Computed values

RPBE predicts that sinoite (Si<sub>2</sub>N<sub>2</sub>O) (remark: doubtful: it includes the strain energy of another functional's geometry) has a formation energy of -1.5 eV/atom. Measurements on Si2N2O (Cmc21) find a formation enthalpy of -887.5 kJ/mol (sinoite, 298.15 K).

TPSS predicts that α-quartz SiO<sub>2</sub> in P3<sub>1</sub>21, no. 152 (remark: doubtful: it includes the strain energy of another functional's geometry) has a formation energy of -2.9 eV/atom. Measurements on SiO2 (P3121) find a formation enthalpy of -217 kcal/mol (α-quartz).

PBEsol predicts that orthorhombic AlGa<sub>2</sub>PAs<sub>2</sub> in Imm2, no. 44 (remark: doubtful: it includes the strain energy of another functional's geometry) has a formation energy of -0.4 eV/atom.

PBE predicts that orthorhombic NiPdSi<sub>2</sub> in Pmn2<sub>1</sub>, no. 31 (remark: doubtful: it includes the strain energy of another functional's geometry) has a formation energy of -0.5 eV/atom.

rSCAN predicts that orthorhombic ScIn<sub>2</sub>SbSe<sub>3</sub>Te<sub>3</sub> in Imm2, no. 44 (remark: doubtful: it includes the strain energy of another functional's geometry) has a formation energy of -0.5 eV/atom.

MACE-MPA-0 (machine-learned potential) predicts that orthorhombic SnSiO<sub>4</sub> in Pmmm, no. 47 has a formation energy of -2.1 eV/atom.

SevenNet-0 (machine-learned potential) predicts that NaLiPtH4 in I-4m2 (remark: doubtful: it relaxed to a cell whose proportions differ from the given one's by over 8%) has a formation energy of -0.4 eV/atom.

PBE predicts that monoclinic SnGeBi<sub>2</sub>Sb<sub>2</sub>Te<sub>8</sub> in P2, no. 3 has a formation energy of -0.1 eV/atom.

r²SCAN predicts that trigonal Si<sub>3</sub>SnC<sub>2</sub> in P321, no. 150 has a formation energy of 0.3 eV/atom.

MACE-MPA-0 (machine-learned potential) gives monoclinic Sn<sub>3</sub>Te<sub>2</sub> in P2<sub>1</sub>/m, no. 11 a formation energy of -0.1 eV/atom.

PET-OMat-S (machine-learned potential) gives cubic PtZn in P2<sub>1</sub>3, no. 198 a formation energy of -0.5 eV/atom.

PET-MAD-S 1.6 (machine-learned potential) gives rhombohedral SnSiGe<sub>2</sub> in R3m, no. 160 a formation energy of 0.1 eV/atom.

PBEsol gives orthorhombic RuWO<sub>4</sub> in Cmmm, no. 65 a formation energy of -1.6 eV/atom.

MACE-MPA-0 (machine-learned potential) gives SnGe2Si9 in P31m a formation energy of 0.0 eV/atom.

r²SCAN predicts that InAlPSb in R3m has a formation energy of -0.3 eV/atom.

PET-OMAD-S (machine-learned potential) predicts that B4Sb3As in P-43m has a formation energy of 0.3 eV/atom.

PBEsol gives tetragonal Ni<sub>2</sub>Co<sub>2</sub>Fe<sub>3</sub>Al in I4mm, no. 107 a formation energy of -0.1 eV/atom.

r²SCAN gives RuIrW2O10 in Cm (remark: doubtful: it includes the strain energy of another functional's geometry) a formation energy of -1.6 eV/atom.

PET-MAD-S 1.6 (machine-learned potential) gives rhombohedral GaInN<sub>2</sub> in R-3m, no. 166 a formation energy of 0.0 eV/atom.

r²SCAN predicts that tetragonal Hf<sub>2</sub>MgSrO<sub>6</sub> in I-42m, no. 121 (remark: doubtful: it includes the strain energy of another functional's geometry) has a formation energy of -3.5 eV/atom.

WC gives monoclinic Sn<sub>2</sub>Cu<sub>2</sub>AgAuPd<sub>2</sub> in Pm, no. 6 a formation energy of -0.2 eV/atom.

r²SCAN gives monoclinic Al<sub>5</sub>Co<sub>2</sub> in C2/m, no. 12 (remark: doubtful: it includes the strain energy of another functional's geometry) a formation energy of -0.3 eV/atom. In the lab, Al5Co2 (ε, P63/mmc) shows a formation enthalpy of -0.435 eV/atom.

PBEsol predicts that LuZrPt4 in C2/m (remark: doubtful: it includes the strain energy of another functional's geometry) has a formation energy of -0.9 eV/atom.

PBEsol predicts that In3P2As in C2221 (remark: doubtful: it includes the strain energy of another functional's geometry) has a formation energy of -0.2 eV/atom.

MACE-MPA-0 (machine-learned potential) predicts that orthorhombic Zn<sub>2</sub>Ca<sub>3</sub>SrN<sub>4</sub> in Amm2, no. 38 has a formation energy of -0.7 eV/atom.

r²SCAN gives cubic Na<sub>2</sub>SbNbO<sub>6</sub> in Fm-3m, no. 225 (remark: doubtful: it includes the strain energy of another functional's geometry) a formation energy of -2.2 eV/atom.

PBE+D3(BJ) predicts that monoclinic Bi<sub>2</sub>Sb<sub>2</sub>SeTe<sub>5</sub> in Cm, no. 8 has a formation energy of -0.2 eV/atom.

PBEsol predicts that MnP-type PdGe in Pnma has a formation energy of -0.5 eV/atom.

SevenNet-0 (machine-learned potential) gives hexagonal Ni<sub>2</sub>SeS in P-6m2, no. 187 a formation energy of -0.3 eV/atom.

PBEsol gives orthorhombic Sn<sub>2</sub>GeSiO<sub>8</sub> in Pmmm, no. 47 a formation energy of -1.9 eV/atom.

PBE gives trigonal NbHfN<sub>2</sub> in P-3m1, no. 164 (remark: doubtful: it includes the strain energy of another functional's geometry) a formation energy of -1.5 eV/atom.

PBE predicts that trigonal ZrHf<sub>2</sub>S<sub>5</sub>Se in P3m1, no. 156 (remark: doubtful: it includes the strain energy of another functional's geometry) has a formation energy of -1.5 eV/atom.